Compound; Case; Method; Remark; O 1s binding energy shift in the initial-state approximation, relative to the O mean in the pristine film [eV]; O 1s binding energy shift in the initial-state approximation, relative to the same atom without the defect [eV]
non-crystalline In-Zn oxide of metal composition In:Zn = 1:3; "O atom (bonded to 4 Zn; 3.07 Å from the defect) at an O vacancy (charge 0; the missing O was bonded to 2 In and 1 Zn; nearest metals Zn at 1.6 Å, In at 1.9 Å, In at 2.3 Å, Zn at 2.7 Å and Zn at 3.1 Å)"; r2SCAN; "not checked against measurements; a learned potential made the glass; it may ionize in a larger cell; with the core hole its sign may differ"; 0.22; 0.03
non-crystalline In-Ga oxide of metal composition In:Ga = 1:5; "O atom (bonded to 3 Ga; 2.53 Å from the defect) at an O vacancy holding two H (charge 0; as two H on metals; the missing O was bonded to 3 Ga; nearest metals Ga at 2.0 Å, Ga at 2.0 Å, Ga at 2.5 Å, Ga at 3.2 Å and Ga at 3.6 Å)"; r2SCAN; "not checked against measurements; a learned potential made the glass; with the core hole its sign may differ"; -0.02; -0.07
amorphous mixed oxide of indium, gallium and zinc in the atomic proportions 1:1:2; "O atom (bonded to 1 In and 3 Zn; 2.66 Å from the defect) at an O vacancy holding one H (charge +1; as H on metal; the missing O was bonded to 2 In and 2 Zn; nearest metals In at 1.9 Å, Zn at 2.5 Å, In at 2.6 Å, Zn at 3.0 Å and Zn at 3.4 Å)"; r2SCAN; "not checked against measurements; a learned potential made the glass; without the cell's charged background, about 0.2 eV higher per unit of positive charge; with the core hole its sign may differ"; 0.47; 0.03
amorphous mixed oxide of indium, gallium and zinc in the atomic proportions 4:2:3; "O atom (bonded to 1 In, 1 Ga and 2 Zn; 3.80 Å from the defect) at interstitial H (charge +1; as a hydroxyl; nearest metals Zn at 2.3 Å, Zn at 2.6 Å, Zn at 2.7 Å, In at 2.8 Å and In at 2.8 Å)"; r2SCAN; "not checked against measurements; a learned potential made the glass; without the cell's charged background, about 0.2 eV higher per unit of positive charge; with the core hole its sign may differ"; 1.07; 0.22
amorphous InGaZnO4 (cooled at 3 K/ps); "O atom (bonded to 2 In and 1 Ga; 3.31 Å from the defect) at an O vacancy holding one H (charge +1; as H on metal; the missing O was bonded to 2 Ga and 1 Zn; nearest metals Ga at 1.7 Å, Zn at 1.8 Å, Ga at 2.1 Å, Zn at 3.6 Å and In at 3.6 Å)"; r2SCAN; "not checked against measurements; a learned potential made the glass; includes a lasting rearrangement of the glass; without the cell's charged background, about 0.2 eV higher per unit of positive charge; with the core hole its sign may differ"; -0.13; 0.00
amorphous mixed oxide of indium, gallium and zinc in the atomic proportions 4:1:1; "O atom (neighbours In at 2.05 Å (which has 5 O), In at 2.07 Å (5 O), In at 2.14 Å (4 O); 2.44 Å from the defect) at an O vacancy (charge 0; the missing O was bonded to 4 In; nearest metals In at 1.6 Å, In at 2.0 Å, In at 2.2 Å, In at 2.6 Å and Ga at 3.7 Å)"; r2SCAN; "not checked against measurements; a learned potential made the glass; it may ionize in a larger cell; with the core hole its sign may differ"; -0.01; 0.63
amorphous mixed oxide of indium, gallium and zinc in the atomic proportions 5:1:3; "O atom (bonded to 2 In, 1 Ga and 1 Zn; 2.66 Å from the defect) at an O vacancy holding one H (charge +1; as H on metal; the missing O was bonded to 1 Ga and 2 Zn; nearest metals Ga at 1.8 Å, Zn at 2.0 Å, Zn at 2.3 Å, Zn at 2.9 Å and Zn at 3.2 Å)"; r2SCAN; "not checked against measurements; a learned potential made the glass; without the cell's charged background, about 0.2 eV higher per unit of positive charge; with the core hole its sign may differ"; 0.51; 0.14
amorphous mixed oxide of indium, gallium and zinc in the atomic proportions 5:1:6; "O atom (bonded to 2 In and 1 Zn; 3.73 Å from the defect) at interstitial H (charge -1; as a hydroxyl; nearest metals In at 2.5 Å, In at 2.6 Å, Zn at 2.6 Å, Zn at 2.7 Å and In at 2.9 Å)"; r2SCAN; "not checked against measurements; a learned potential made the glass; it may ionize in a larger cell; metals trap two of the electrons, and in HSE06 such forms are almost never as stable as charge +1; includes a lasting rearrangement of the glass; without the cell's charged background, about 0.2 eV higher per unit of positive charge; with the core hole its sign may differ"; -0.28; -0.09
amorphous mixed oxide of indium, gallium and zinc in the atomic proportions 3:1:1; "O atom (bonded to 2 In and 2 Zn; 3.15 Å from the defect) at interstitial H (charge -1; as H on metal; nearest metals Zn at 1.6 Å, Zn at 1.7 Å, In at 2.6 Å, In at 2.7 Å and In at 3.5 Å)"; r2SCAN; "not checked against measurements; a learned potential made the glass; usually not the lowest form at this charge; includes a lasting rearrangement of the glass; without the cell's charged background, about 0.2 eV higher per unit of positive charge; with the core hole its sign may differ"; 0.26; 0.20
a-Ga2O3; "O atom (bonded to 4 Ga; to 3 Ga without the defect; 3.51 Å from the defect) at interstitial H (charge -1; as H on metal; nearest metals Ga at 1.6 Å, Ga at 2.3 Å, Ga at 2.6 Å, Ga at 2.7 Å and Ga at 3.1 Å)"; r2SCAN; "not checked against measurements; a learned potential made the glass; usually not the lowest form at this charge; includes a lasting rearrangement of the glass; without the cell's charged background, about 0.2 eV higher per unit of positive charge; with the core hole its sign may differ"; 0.04; 0.01
amorphous Ga-Zn oxide (Ga:Zn = 2:1); "O atom (bonded to 3 Ga; to 2 Ga without the defect; 3.22 Å from the defect) at interstitial H (charge -1; as H on metal; nearest metals Ga at 1.7 Å, Ga at 1.8 Å, Ga at 3.2 Å, Ga at 3.3 Å and Ga at 3.6 Å)"; r2SCAN; "not checked against measurements; a learned potential made the glass; usually not the lowest form at this charge; includes a lasting rearrangement of the glass; without the cell's charged background, about 0.2 eV higher per unit of positive charge; with the core hole its sign may differ"; -0.16; 0.09
amorphous mixed oxide of indium, gallium and zinc in the atomic proportions 3:1:2; "O atom (bonded to 4 In; 3.34 Å from the defect) at an O vacancy holding one H (charge -1; as H on metal; the missing O was bonded to 3 In and 1 Zn; nearest metals Zn at 1.7 Å, In at 2.1 Å, In at 2.4 Å, In at 2.5 Å and In at 3.5 Å)"; r2SCAN; "not checked against measurements; a learned potential made the glass; it may ionize in a larger cell; metals trap two of the electrons, and in HSE06 such forms are almost never as stable as charge +1; without the cell's charged background, about 0.2 eV higher per unit of positive charge; with the core hole its sign may differ"; -0.44; -0.32
amorphous mixed oxide of indium, gallium and zinc in the atomic proportions 2:2:1; "O atom (bonded to 3 In and 1 Ga; 3.60 Å from the defect) at interstitial H (charge -1; as a hydroxyl; nearest metals Zn at 2.4 Å, In at 2.7 Å, In at 2.8 Å, Ga at 2.9 Å and In at 3.1 Å)"; r2SCAN; "not checked against measurements; a learned potential made the glass; metals trap two of the electrons, and in HSE06 such forms are almost never as stable as charge +1; without the cell's charged background, about 0.2 eV higher per unit of positive charge; with the core hole its sign may differ"; 0.47; 0.01
amorphous mixed oxide of indium, gallium and zinc in the atomic proportions 2:1:3; "O atom (bonded to 2 In and 2 Zn; 2.95 Å from the defect) at an O vacancy holding two H (charge +2; as one H on metal and a hydroxyl; the missing O was bonded to 1 In and 3 Zn; nearest metals Zn at 1.7 Å, Zn at 2.2 Å, Zn at 2.2 Å, In at 2.5 Å and Zn at 3.0 Å)"; r2SCAN; "not checked against measurements; a learned potential made the glass; without the cell's charged background, about 0.2 eV higher per unit of positive charge; with the core hole its sign may differ"; 0.11; 0.26
amorphous mixed oxide of indium, gallium and zinc in the atomic proportions 1:3:2; "O atom (bonded to 2 Ga and 1 Zn; 3.65 Å from the defect) (the lower in shift of 2 such) at interstitial H (charge -1; as H on metal; nearest metals Ga at 1.6 Å, Ga at 2.4 Å, Zn at 2.4 Å, Ga at 2.8 Å and Zn at 2.9 Å)"; r2SCAN; "not checked against measurements; a learned potential made the glass; usually not the lowest form at this charge; includes a lasting rearrangement of the glass; without the cell's charged background, about 0.2 eV higher per unit of positive charge; with the core hole its sign may differ"; -0.05; -0.29
non-crystalline In-Zn oxide of metal composition In:Zn = 1:1; "O atom (bonded to 1 In and 3 Zn; 3.38 Å from the defect) at an O vacancy (charge +2; the missing O was bonded to 1 In and 3 Zn; nearest metals Zn at 2.0 Å, Zn at 2.2 Å, Zn at 2.5 Å, In at 2.6 Å and Zn at 3.4 Å)"; r2SCAN; "not checked against measurements; a learned potential made the glass; without the cell's charged background, about 0.2 eV higher per unit of positive charge; with the core hole its sign may differ"; 0.52; 0.33